First-principles data

With TASK on r²SCAN geometries, we obtain for InGaZnO4 (R3m) containing 1.4×10²¹ cm⁻³ of Y_Zn defects (11.1% of Zn sites) (gallium and zinc occupying different crystal layers, neutral dopant superlattice, r2SCAN cell parameters of the undoped host, SOC excluded) (remark: not checked against measurements) a doping-induced valence band edge shift (aligned at the host cores) of -0.189 eV, a Bloch character retained by the valence band edge of 80 %, a fraction of the valence band edge state on yttrium of 0.6 %, a doping-induced conduction band edge shift (aligned at the host cores) of -0.028 eV, a conduction-band-edge spectral weight after doping of 97 % and a fraction of the conduction band edge state on yttrium of 1.1 %.

With HSE06-D3(BJ)//r²SCAN+rVV10, we obtain for the etch step (*O)2SiF2 + COF2(g) → (*O)SiF3 + *OCOF (COF2 breaking the Si-O back bond; once the site has reacted with 1 HF) on non-crystalline SiO2 bearing 4.1 fluorine atoms per nm² (at the Si atom initially bonded to two F (1.56, 1.57 Å) and two O (1.60, 1.60 Å), 1.60 Å bond cleaved, 1.45 nm² surface cell) (remark: not checked against measurements; one patch of a glass that a learned potential made; one site of one small amorphous model; the surface is metastable, as it has a lower form) a ΔE_ads prior to reaction (< 0 when bound) of -0.34 eV, a product energy relative to the separated reactants of -0.50 eV and a reaction energy from separated reactants to product at the most favorable site found of -0.58 eV.

Calculations on Ti(NMe2)4 adsorbed on clean Al(111) (undissociated, 0.91 molecules/nm²) with rev-vdW-DF2 (remark: partly dissociated, with a bond stretched by over 18%) yield a shortest N_ads–Al_surf bond distance of 1.97 angstrom.

Calculations on the band of the antisymmetric N-C stretch of CH3 bonded to N (one mode per cell) at the reacting site after the step SiMe3(NMe2) → SiMe3* + NMe2* on bare AlN(10-10) (simulation cell of 0.9 nm²) with r²SCAN+rVV10 (remark: the product may have lower forms) yield a mean length of the bonds involved in the stretch of 1.446 angstrom and an axial component of the bond's Cartesian interatomic force constant of 20.6 eV/Å².